{"compound": "monoclinic (P21/c) ZrO2 with Ga on 12.5% of the cation sites and Nb on 12.5% of the cation sites", "system": "stress-free, one quasi-random Zr24Ga4Nb4O64 cell", "method": "r2SCAN+rVV10", "remark": "not checked against measurements", "Hill bulk modulus [GPa]": 201, "Hill shear modulus [GPa]": 77}
{"compound": "titanium-doped HfO2 in the polar Pca2_1 phase, Ti on 12.5% of cation sites", "system": "stress-free, one quasi-random Hf28Ti4O64 cell", "method": "DFT-r2SCAN", "remark": "not checked against measurements", "Hill bulk modulus [GPa]": 164, "Hill shear modulus [GPa]": 106}
{"compound": "cerium-doped Hf0.5Zr0.5O2 in the polar Pca2_1 phase, Ce on 18.8% of cation sites", "system": "stress-free, one quasi-random Hf13Zr13Ce6O64 cell", "method": "DFT-PBEsol", "remark": "not checked against measurements", "Hill bulk modulus [GPa]": 211, "Hill shear modulus [GPa]": 92}
{"compound": "monoclinic (P21/c) Hf0.5Zr0.5O2 with Si on 6.25% of the cation sites", "system": "stress-free, one quasi-random Hf15Zr15Si2O64 cell", "method": "r2SCAN+rVV10", "remark": "not checked against measurements", "Hill bulk modulus [GPa]": 204, "Hill shear modulus [GPa]": 92}